DFT results

formula & space group & system & functional & remark & mean Fermi speed [10⁵ m/s] & strain energy [meV atom⁻¹] \\
\hline
Ag$_2$CdTl & Pmm2 & uniaxial strain ε = -2% along [100] & PBE & doubtful & 9.654 & 1.477 \\